Calculated properties

A N–Se defect pair (N_As–Se_As) in zinc-blende GaAs (space group F-43m, #216) (charge 0, spin 1/2, about Cs symmetry, nucleus: As with 4 Ga at 2.44 to 2.50 Å, 2.5 Å from the atom with the most spin, mean of 2 alike) was studied in HSE06 (remark: this charge is never the stable one; the cell is far too small for this state; rough, as it's sensitive to the k-mesh; the isotropic part lacks core polarization; in a test radical the isotropic part was over 25% off the all-electron value), where its ⁷⁵As A-tensor principal value closest to zero equals 167 MHz, its ⁷⁵As hyperfine principal component A2 (ordered by magnitude) equals 171 MHz and its ⁷⁵As principal hyperfine coupling constant of largest magnitude equals 190 MHz.
An As–As defect pair (As_N–As_N) in wurtzite GaN (charge +1, spin 1/2, about Cs symmetry, nucleus: As with 4 Ga at 2.28 to 2.34 Å, part of the defect and with the most spin, mean of 2 alike) was studied in HSE06 (remark: the isotropic part lacks core polarization; in a test radical the isotropic part was over 25% off the all-electron value), where its ⁷⁵As A-tensor principal value closest to zero equals 22.8 MHz, its ⁷⁵As hyperfine principal component A2 (ordered by magnitude) equals 26.1 MHz and its ⁷⁵As principal hyperfine coupling constant of largest magnitude equals 370 MHz.